Simulation summary

Crystal	Case	Theory	Remark	Result
amorphous SiO₂ with 4.1 OH groups per square nanometer	reaction O-H* + O-AlMeCl* → (O)2AlCl* + CH4 (later ligand exchange; following O-H* + AlMe2Cl → O-AlMeCl* + CH4; the grafted Al is bonded to one O and one OH of the surface), surface cell area 1.45 nm²	ωB97M-V//r2SCAN+rVV10	not checked against measurements; one patch of a glass that a learned potential made	reaction energy including product desorption 0.08 eV; overall reaction energy to separated products, best site found -0.31 eV; ΔE_rxn (adsorbed products, before desorption) -0.21 eV; desorption energy of the gaseous product 0.30 eV
bond-breaking step HCOOH* → COOH* + H* on fluorine-precovered molybdenum (110), 10.7 F nm⁻²	1.12 nm² surface supercell	optB88-vdW//rev-vdW-DF2	not checked against measurements; the layer rearranges into a higher form than its reference, and a lower one may exist; the layer has a lower arrangement that the search missed	reaction energy relative to isolated adsorbed species, without coadsorbate interactions -0.52 eV
Ru(0001) with O adatoms occupying 25% of the hcp hollow sites in a (2×2) array	reaction MoO2Cl2 → MoO2Cl* + Cl*, 1.01 nm² surface unit cell	RPBE//r2SCAN+rVV10	not checked against measurements	reaction energy from the separated reactants to the adsorbed products, with the surface annealed -1.06 eV
clean W(110)	reaction HfCl4 → HfCl3* + Cl* at a full inhibitor layer of 1-hexene (bound by BuCHCH2 → C6H11* + ½ H2; 3.4 per nm²), less one molecule per cell,, 1.48 nm² surface unit cell	optB88-vdW//r2SCAN+rVV10	not checked against measurements; the inhibitors move aside, over an unknown barrier	energy of the adsorbed products relative to the separated reactants -1.43 eV
Mo(NH₃)F₃* → Mo(NH₂)F₃* + H* on the Mo/N-terminated β-Mo₂N(001) surface	-	rev-vdW-DF2	this method puts whole depositions too far uphill	reaction energy relative to isolated adsorbed species, without coadsorbate interactions -1.03 eV
reaction Al(acac)(CH3)* → Al(acac)* + CH3* on Cu(111)	acac: acetylacetonate	r2SCAN+rVV10//rev-vdW-DF2	this method puts whole depositions too far uphill	reaction energy relative to isolated adsorbed species, without coadsorbate interactions 0.70 eV
surface reaction CO₂(a) → CO(a) + O(a) on Ir(111) at a pre-existing CO coverage of 5.8 nm⁻²	1.03 nm² surface supercell	RPBE//rev-vdW-DF2	not checked against measurements	reaction energy relative to isolated adsorbed species, without coadsorbate interactions 0.17 eV
the reaction cyclo[CH2CH2CHCHCH]* → CpH* + H* on Al-terminated Al3Ti(110)	-	r2SCAN+rVV10//rev-vdW-DF2	not checked against measurements	reaction energy relative to isolated adsorbed species, without coadsorbate interactions 0.41 eV
bare TiN(100) surface	reaction RuO4 → RuO4* (between the inhibitors) at a full inhibitor layer of benzotriazole (bound by benzotriazole → C6H4N3* + ½ H2; 5.0 per nm²), less one molecule per cell,, 1.78 nm² surface unit cell	optB88-vdW//r2SCAN+rVV10	not checked against measurements	energy of the adsorbed products relative to the separated reactants -5.06 eV
breakup of surface-bound CCHCHCHC into adsorbed CHCHCHC and a C adatom on the (111) face of rhodium already carrying 6.0 oxygen atoms per square nanometer	1.01 nm² surface supercell	optB88-vdW//rev-vdW-DF2	not checked against measurements	reaction energy relative to isolated adsorbed species, without coadsorbate interactions 1.05 eV
surface reaction NiCl₂_ads → NiCl_ads + Cl_ads on NiSi(111), Ni/Si termination	-	optB88-vdW//rev-vdW-DF2	this method puts whole depositions too far uphill	reaction energy relative to isolated adsorbed species, without coadsorbate interactions -0.76 eV
reaction SiH2I* → SiHI* + H* on Si-terminated ZrSi2(021) (axes c < a < b)	-	RPBE//rev-vdW-DF2	not checked against measurements	reaction energy relative to isolated adsorbed species, without coadsorbate interactions -0.34 eV
hydroxylated monoclinic ZrO2(-111), with 4.5 bridging OH per nm²	reaction O-H* + Mo(NMe2)4 → O-Mo(NMe2)3* + HNMe2 (Mo(NMe2)4 = tetrakis(dimethylamido)molybdenum), 1.33 nm² cell	r2SCAN+rVV10	not checked against measurements; its electronic state is in doubt; the gaseous product is hardly bound there	energy of the adsorbed products relative to the separated reactants -1.10 eV
reaction Ta((CH3)3CN)(NH3)* → Ta((CH3)3CN)* + NH3* on N-terminated ε-TaN(10-11)	-	r2SCAN+rVV10//rev-vdW-DF2	this method puts whole depositions too far uphill	reaction energy relative to isolated adsorbed species, without coadsorbate interactions -0.29 eV
the reaction MoOCl4* + SiCl3* → MoOCl3* + SiCl4* on Si-terminated tetragonal MoSi2(112)	-	RPBE//rev-vdW-DF2	this method puts whole depositions too far uphill; the surface itself rearranges	reaction energy relative to isolated adsorbed species, without coadsorbate interactions 0.27 eV
NH₂/NH-terminated amorphous Si₃N₄ (4.3 NH₂/nm², 4.3 NH/nm²)	reaction [C3H4F3S]* + MoO2Cl2 → Cl* + [C3H4F3S]MoO2Cl at a full inhibitor layer of CF3C2H4SH (bound by CF3C2H4SH + NH2* → C3H4SF3* + NH3; 3.4 per nm²), 1.16 nm² surface unit cell	ωB97M-V//r2SCAN+rVV10	not checked against measurements; its edge-sharing tetrahedra may be unusually reactive; one patch of a glass that a learned potential made; the slab has a lower form	energy of the adsorbed products relative to the separated reactants -0.66 eV; reaction energy to the fully separated products, referenced to the separated reactants 0.39 eV
loss of one I atom from adsorbed SiHI₂ to the surface, forming SiHI* and I*, on Si-terminated WSi₂(112) in the tetragonal phase	-	rev-vdW-DF2	not checked against measurements	reaction energy relative to isolated adsorbed species, without coadsorbate interactions -0.55 eV
wurtzite CoO(0001) with 5.7 bridging OH per nm² (a model of native cobalt oxide)	reaction [C4H9S]* + MoCl5 → Cl* + [C4H9S]MoCl4 at a full inhibitor layer of butanethiol (bound by BuSH + OH* → C4H9S* + H2O; 5.7 per nm²), less one molecule per cell,, 1.40 nm² surface unit cell	optB88-vdW//r2SCAN+rVV10	not checked against measurements; other bonds change too; this method nearly closes the oxide's gap	reaction energy to the fully separated products, referenced to the separated reactants 0.19 eV
the reaction SiH4* + Cl* → SiH3* + HCl* on Si-terminated C54-TiSi2(111)	-	rev-vdW-DF2	not checked against measurements; a pose with a barely broken bond is lower	reaction energy relative to isolated adsorbed species, without coadsorbate interactions 0.59 eV
Ru(CO)₃(ads) → Ru(CO)₂(ads) + CO(ads) on RuAl(100) with Al termination	-	r2SCAN+rVV10//rev-vdW-DF2	this method puts whole depositions too far uphill	reaction energy relative to isolated adsorbed species, without coadsorbate interactions 1.18 eV
AlBrCl₃(a) → AlCl₃(a) + Br(a) on the Al-terminated (110) face of Al₃Ta	-	rev-vdW-DF2	this method puts whole depositions too far uphill	reaction energy relative to isolated adsorbed species, without coadsorbate interactions -0.25 eV
surface reaction CH₃NH_ads → CH₂NH_ads + H_ads on HfN(100), Hf/N termination	-	rev-vdW-DF2	not checked against measurements; the program warned about an electronic state	reaction energy relative to isolated adsorbed species, without coadsorbate interactions 0.21 eV
surface reaction CH₃NC_ads → CH₂NC_ads + H_ads on CoSi(100), Co/Si termination	-	RPBE//rev-vdW-DF2	not checked against measurements	reaction energy relative to isolated adsorbed species, without coadsorbate interactions 0.96 eV
bare AlAs(110)	reaction Sn (adatom) + Al (top layer) → Sn (top layer) + Al (adatom) (an adatom's exchange into the top layer), surface cell area 1.36 nm²	r2SCAN+rVV10	not checked against measurements	reaction energy (negative = exothermic) 0.65 eV
CH₂C(CH)O* → CH₂CO* + CH* on Ni(111)	-	r2SCAN+rVV10//rev-vdW-DF2	not checked against measurements	reaction energy relative to isolated adsorbed species, without coadsorbate interactions 0.01 eV
the reaction MoOCl2* → MoOCl* + Cl* on Si-terminated Mo5Si3(110)	-	rev-vdW-DF2	this method puts whole depositions too far uphill	reaction energy relative to isolated adsorbed species, without coadsorbate interactions -0.13 eV
otherwise H-covered Si(001)-2×1	reaction GeCl2(g) → GeCl2* (addition to dangling bonds; the Ge atom bridges the two sites) at the two atoms of one dimer (bare Si and bare Si), 2.36 nm² cell	HSE06-D3(BJ)//r2SCAN+rVV10 with a ωB97M-V cluster correction	not checked against measurements	overall reaction energy, from the separated reactants to the product -1.65 eV
the reaction AlH(CH3)I* → AlH(CH3)* + I* on Al-terminated γ-TiAl(110)	-	rev-vdW-DF2	this method puts whole depositions too far uphill	reaction energy relative to isolated adsorbed species, without coadsorbate interactions 0.04 eV
a-Y₂Si₂O₇	reaction Si-O + H2O → Si-OH + H-O of one molecule with one Si-O bond, one site chosen for a low-lying TS, bond length 1.57 Å, attacked Si neighbors: 4 O, leaving O neighbors: 1 Si + 1 Y, Si–O–Y angle: 139°	r2SCAN+rVV10	this method missed its lab check on reaction energies; a learned potential made the glass; other bonds change too; the search is unsure in glasses with a metal; the attacked bond doesn't fully break; includes a lasting rearrangement of the glass	reaction energy relative to the gas-phase molecule and the pristine glass (negative = exothermic) -0.41 eV
reaction ring-C6* → chain-C6* on Al/Ni-terminated NiAl(110)	chain-C6: a chain of bare carbon atoms, ring-C6: a ring of bare carbon atoms	RPBE//rev-vdW-DF2	not checked against measurements	reaction energy relative to isolated adsorbed species, without coadsorbate interactions -1.62 eV